Crystal & Symmetry & Case & Method & Computed band-gap energy [eV] \\
\hline
SbSe & P-3m1 & cell parameters taken from SbS & r2SCAN+D3(BJ) & 0.0 \\